Within AM05, BaRhGa3 (space group I4mm) is found to have a density of states within about 0.2 eV of the Fermi level of 0.614 states/eV per atom.
ordered BaS0.75Se0.25 (space group Pm-3m) was studied in WC, where its mean electron mass equals 0.43 m_e.
Within DFT (LDA), sodium lithium tantalum oxide (Na2LiTaO4) (space group Cm) is found to have a volume of 10.8 Å³/atom.
Ca2LaBiO6 (space group R-3) was studied in DFT (r2SCAN) (remark: doubtful), where its hole mass (harmonic mean over directions) equals 2.791 m_e.
Within PET-MAD-S 1.6 (machine-learned potential), ordered Ca0.8Sr0.2O (space group I4/m) is found to have a shear modulus (Hill average) of 72.12 GPa, a Young's modulus (Hill average) of 174.1 GPa, an elastic constant C11 of 199.9 GPa, an elastic constant C12 of 51.43 GPa, an elastic constant C13 of 47.17 GPa and an elastic constant C33 of 199.7 GPa.
InSnSb (space group P3m1) was studied in DFT (PBEsol), where its volume equals 28.5 Å³/atom.
intermetallic Au2AgCd (space group P4/mmm) was studied in DFT (r2SCAN), where its volume equals 18.1 Å³/atom.
HfZrZnIn (space group P4mm) was studied in DFT (PBEsol), where its energy of formation equals -0.27 eV/atom.
RbIrSe2 (space group R3m) was studied in DFT (PBEsol), where its mean electron mass equals 0.33 m_e.
Within rVV10, HgB2C8N8 (space group P-3m1) ((0001)-plane biaxial strain: +3%) is found to have a volume of 17.4 Å³/atom.
Within DFT (PBEsol), HgCoC4N4Se3S (space group P1) (using the CdHgC4N4Se3S cell parameters) is found to have a net moment of 0.21 μB/atom.
Zn4AsPN6 (space group Cm) ((010)-plane biaxial strain: -1%) was studied in DFT (r2SCAN), where its energy relative to the unstrained cell equals 2.440 meV/atom and its mean in-plane stress, positive in tension equals -3.594 GPa.